DFT results

Crystal & Space group & System & Functional & Remark & Result \\
\hline
Cu$_{4}$GaTe$_{5}$ & R3m, #160 & (11$\bar{2}$0) face, t$_{film}$ = 4.2 Å & MVS & doubtful & DOS within ~0.2 eV of E$_{F}$ 0.528 states/eV per atom \\
Mg6RhBi2 & P-62m & (10-10) surface, 21.1 Å film & optB88-vdW & - & DOS within ~0.2 eV of E$_{F}$ 0.262 states/eV per atom \\
Mg$_{3}$Ru & I4/mmm, #139 & - & DFT (PBEsol) & - & DOS within ~0.2 eV of E$_{F}$ 0.668 states/eV per atom \\
Ag$_{4}$Zn$_{5}$Al & P4/mmm, #123 & (110) face, t$_{film}$ = 3.9 Å & r2SCAN meta-GGA & doubtful & DOS within ~0.2 eV of E$_{F}$ 0.290 states/eV per atom \\
BaAuSn$_{3}$ & I4mm, #107 & (100) face, t$_{film}$ = 7.5 Å & r2SCAN meta-GGA & doubtful & DOS within ~0.2 eV of E$_{F}$ 0.524 states/eV per atom \\
V$_{2}$CrMn & Fm$\bar{3}$m, #225 & - & DFT (PBEsol) & - & DOS within ~0.2 eV of E$_{F}$ 0.624 states/eV per atom; average Fermi velocity 4.551 10⁵ m/s \\
TiPo & P63/mmc & (10-10) surface, 9.7 Å film & N12 & - & DOS within ~0.2 eV of E$_{F}$ 1.248 states/eV per atom \\
MgTi$_{2}$C & R3m, #160 & (11$\bar{2}$0) face, t$_{film}$ = 6.1 Å & DFT-LDA & - & DOS within ~0.2 eV of E$_{F}$ 0.875 states/eV per atom \\
Ti$_{3}$Ru$_{2}$ & P4/mmm, #123 & (101) face, t$_{film}$ = 11.9 Å & r²SCAN+rVV10 & - & DOS within ~0.2 eV of E$_{F}$ 0.699 states/eV per atom \\
TiMo & Pmmn, #59 & (010) face, t$_{film}$ = 4.4 Å & r2SCAN meta-GGA & - & DOS within ~0.2 eV of E$_{F}$ 1.139 states/eV per atom \\
PdSn & - & (110) film, about 10 Å thick, with Pb for the outermost Sn & DFT (PBEsol) & - & DOS within ~0.2 eV of E$_{F}$ 0.367 states/eV per atom \\
(1 0 0)-oriented tetragonal NdCo2B2 surface & I4/mmm & film thickness 3.5 Å & DFT (PBEsol) & - & DOS within ~0.2 eV of E$_{F}$ 1.858 states/eV per atom; spin polarization ratio near the Fermi energy 33.35 %; highest spin magnetic moment among all atomic sites 3.120 μ_B \\